With CCSD(T)//ωB97X-D3(BJ), we obtain for gaseous Ni(CO)3 (name: tricarbonylnickel) (remark: not checked against measurements) an electron affinity (vertical) of 0.83 eV, an adiabatic electron affinity EA_ad of 1.07 eV and a VDE (anion) of 1.10 eV.
Calculations on orthorhombic La₄C₂Br₅ (space group Immm, No. 71) (r²SCAN geometry, a < b < c setting) with LAK + Boltzmann transport with a constant mean free path (remark: not checked against measurements; without dispersion, so weakly bound layers or chains may lie too far apart) yield a Δρ⊥/ρ0 (orbital, averaged over three axes, Bλ = 100 T·nm) of 0.77 %, a Δρ⊥/ρ0 (orbital, averaged over three axes, Bλ = 1000 T·nm) of 51 %, an orbital magnetoresistance with field parallel to current (average of three axes, B times mean free path = 100 T nm) of 0.32 % and an orbital magnetoresistance with field parallel to current (average of three axes, B times mean free path = 1000 T nm) of 8.9 %.